Simulation summary

TiFI3 + HF → TiF2I2 + HI (gas-phase protonolysis) by r2SCAN-D4//ωB97X-D3(BJ) (remark: the same calculation in ωB97M-V missed its lab check on activation energies) => activation enthalpy at 298 K relative to the separated reactants on the singlet surface 13.9 kJ mol⁻¹
SiF(OCH3)3 + HF → SiF2(OCH3)2 + CH3OH (gas-phase protonolysis) by PBE0-D3(BJ)//ωB97X-D3(BJ) (remark: the same calculation in ωB97M-V missed its lab check on activation energies) => activation enthalpy at 298 K relative to the separated reactants on the singlet surface 45.5 kJ mol⁻¹
the gas-phase protolysis WO(OH)2Cl2 + H2O → WO(OH)3Cl + HCl by PW6B95-D3(BJ)//ωB97X-D3(BJ) (remark: the same calculation in ωB97M-V missed its lab check on activation energies; the saddle lies below the separated products) => activation enthalpy at 298 K relative to the separated reactants on the singlet surface 4.9 kJ mol⁻¹
the gas-phase ligand exchange SiH2Cl2 + Si(CH3)3(N(CH3)2) → SiHCl2N(CH3)2 + SiH(CH3)3 by PBE0-D3(BJ)//ωB97X-D3(BJ) (remark: not checked against measurements; part of the path wasn't followed, so the barrier may be higher) => activation enthalpy at 298 K relative to the separated reactants on the singlet surface 80.1 kJ mol⁻¹
gas-phase abstraction MoH2(EtCp)2 + CH3 → MoH(EtCp)2 + CH4 by PW6B95-D3(BJ)//ωB97X-D3(BJ) (remark: the same calculation in ωB97M-V missed its lab check on activation energies) => ΔH‡ (298 K, doublet path, vs. separated reactants) -1.6 kJ mol⁻¹
gas-phase protolysis SiH3N(CH3)2 + HN(CH3)2 → SiH2(N(CH3)2)2 + H2 by r2SCAN-D4//ωB97X-D3(BJ) (remark: the same calculation in ωB97M-V missed its lab check on activation energies) => activation enthalpy at 298 K relative to the separated reactants on the singlet surface 103.0 kJ mol⁻¹
the gas-phase abstraction Si(CH3)3(N(CH3)2) + CF3 → Si(CH2)(CH3)2(N(CH3)2) + CHF3 by PBE0-D3(BJ)//ωB97X-D3(BJ) (remark: the same calculation in ωB97M-V missed its lab check on activation energies) => ΔH‡ (298 K, doublet path, vs. separated reactants) 21.3 kJ mol⁻¹
oxidative addition IrH(PF3)3(g) + NH3(g) → IrH2(NH2)(PF3)3(g) by r2SCAN-D4//ωB97X-D3(BJ) (remark: the same calculation in ωB97M-V missed its lab check on activation energies; a lower saddle may exist; strong spin-orbit coupling is left out) => activation enthalpy ΔH‡ at 298 K for the triplet pathway from isolated reactants 264.2 kJ mol⁻¹
GeH2Cl2 + SiH4 → GeH3Cl + SiH3Cl (gas-phase ligand exchange) by CCSD(T)//ωB97X-D3(BJ) (remark: not checked against measurements; its basis overbinds saddles with such heavy atoms, so the barrier is probably too low) => activation enthalpy at 298 K relative to the separated reactants on the singlet surface 168.6 kJ mol⁻¹
SiF3CH3 + Al(CH3)3 → SiF2(CH3)2 + Al(CH3)2F (gas-phase ligand exchange) by r2SCAN-D4//ωB97X-D3(BJ) (remark: not checked against measurements) => activation enthalpy at 298 K relative to the separated reactants on the singlet surface 39.3 kJ mol⁻¹
gas-phase silylation Sc(Me-amd)3 + SiH4 → Sc(Me-amd)2(SiH3) + HMe-amd, HMe-amd: N,N'-dimethylacetamidine, Me-amd: N,N'-dimethylacetamidinate by PBE0-D3(BJ)//ωB97X-D3(BJ) (remark: not checked against measurements; the saddle lies below the separated products) => activation enthalpy at 298 K relative to the separated reactants on the singlet surface 79.2 kJ mol⁻¹
gas-phase abstraction Rh(EtCp)(chd) + Br → Rh(cyclo[C(CHCH3)CHCHCHCH])(chd) + HBr, chd: 1,3-cyclohexadiene by PBE0-D3(BJ)//ωB97X-D3(BJ) (remark: the same calculation in ωB97M-V missed its lab check on activation energies; the saddle lies below the separated products) => ΔH‡ (298 K, doublet path, vs. separated reactants) -43.7 kJ mol⁻¹
ZrF3 + SiCl3F abstraction channel of the gas-phase ZrF4 + SiCl3 reaction by r2SCAN-D4//ωB97X-D3(BJ) (remark: the same calculation in ωB97M-V missed its lab check on activation energies; the saddle lies below the separated products) => ΔH‡ (298 K, doublet path, vs. separated reactants) 18.6 kJ mol⁻¹
reaction WOF4 + HN(CH3)2 → WO(N(CH3)2)F3 + HF in the gas phase by PBE0-D3(BJ)//ωB97X-D3(BJ) (remark: the same calculation in ωB97M-V missed its lab check on activation energies) => activation enthalpy at 298 K relative to the separated reactants on the singlet surface 20.4 kJ mol⁻¹
the gas-phase protolysis RuOF4 + H2O2 → RuO(OOH)F3 + HF by ωB97M-V//ωB97X-D3(BJ) (remark: this method missed its lab check on activation energies) => activation enthalpy at 298 K relative to the separated reactants on the singlet surface 0.5 kJ mol⁻¹
silyl-transfer reaction NbBr5 + SiHCl3 → Nb(SiCl3)Br4 + HBr in the gas phase by PW6B95-D3(BJ)//ωB97X-D3(BJ) (remark: not checked against measurements) => activation enthalpy at 298 K relative to the separated reactants on the singlet surface 103.3 kJ mol⁻¹